DFT results

At the a mean-field microkinetic model on rev-vdW-DF2 (worse than guessing on published processes) level, thermal ALD of Mo on Mo(321) from Mo(C6H6)2, then N2H4 (doses: 10 Pa for 2 s then 100 Pa for 10 s, with 5 s purges) (remark: this model missed its lab check; every site acts as a step edge in the model; the precursor already loosens a ligand as it lands; the model has no sink for the precursor's carbon, so any that stays limits growth; saturation is unsure, as dense layers rebuild the surface; no growth of Mo, with solid MoN favoured; that may be false, as this functional puts deposition too far uphill; the lack of growth may be false, as a ligand can't leave in the model) shows a net growth per cycle of molybdenum at a deposition temperature of 100 °C of 0.00 atoms/nm².